Calculated properties

Within r2SCAN+rVV10, Ge2STe (space group Pm, No. 6) is found to have an average distance from S to its 3 nearest neighbors of 2.466 Å.